Calculated properties

amorphous SiO2 with a surface OH density of 4.1 nm⁻², Ge atom (in GeI2; bonded to 2 I, and to 2 O of the surface) of the adsorbed product of the step O-H* + O-GeI3* → (O)2GeI2* + HI (earlier: GeI4 binds at O-H and loses I as HI), coverage 0.69 per nm²
functional: r²SCAN+rVV10
remark: one small patch, and a learned potential made the glass; the surface is metastable, as it has a lower form; the product may have lower forms
shortest bond length Ge-I: 2.48 Å
longest bond length Ge-I: 2.49 Å
shortest bond length Ge-O (to the surface): 1.76 Å
longest bond length Ge-O (to the surface): 1.79 Å
height above the adsorbate-free surface's top heavy atom: 0.7 Å